trigonal Ba3 Mn1 Nb2 O9 in P-3m1 was studied in r2SCAN+U, where its a-axis CTE at 300 K equals 10.3 ×10⁻⁶ K⁻¹, its coefficient of linear thermal expansion (CLTE) parallel to b at 300 K equals 10.3 ×10⁻⁶ K⁻¹ and its linear thermal expansion coefficient along the c axis at 300 K equals 9.2 ×10⁻⁶ K⁻¹.
tetragonal Ge1 Mg1 P2 in P-4m2 was studied in DFT (r2SCAN), where its maximum TSM electromechanical coupling k² equals 0.2 %, its maximum effective transverse piezoelectric coefficient e31,f equals 0.11 C/m2 and its max. energy harvesting FoM equals 0.12 GPa.
Within DFT (r2SCAN), monoclinic K2 O7 Se2 in C2/c is found to have a formation energy of -1.2 eV atom⁻¹.
Ag2CdSiTeSe3 in Cm was studied in r2SCAN and r2SCAN+rVV10, where its total (electronic + ionic) dielectric constant equals 11.
LaIr2As2 in P4/nmm was studied in DFT (r2SCAN), where its volume per atom equals 19 Å3/atom.
Within DFT (r2SCAN), rhombohedral Ca3 Mo1 O6 in R-3 is found to have a highest longitudinal-optic (LO) polar mode frequency of 731 cm-1.
rhombohedral Ca2 O6 Sn1 Zr1 in R3 was studied in DFT (r2SCAN), where its NLO coefficient d_powder equals 1.28 pm/V, its max. d_SHG (all polarizations parallel) equals 2.39 pm/V and its Miller coefficient equals 0.049 pm/V.
Within DFT (r2SCAN), orthorhombic N3 Sc1 Zr2 in Immm is found to have an electron-phonon resistivity at 300 K of 13 micro-ohm cm.